cubic LiCl(1 1 0) surface [F-43m, no. 216], 7.7 Å thick film | DFT (PBEsol) | electron affinity χ 1.71 eV
rhombohedral CaS2O6 [R3, no. 146], ultrathin sheet, 2L | HISS | electron affinity χ 1.76 eV
Ga2GeS [I-42d], (110) surface, 15.8 Å film | OFR2 | electron affinity χ 3.89 eV
orthorhombic CaAg2TeSe4(1 1 0) surface [Imma, no. 74], 5.7 Å thick film | r2SCAN meta-GGA | electron affinity χ 4.25 eV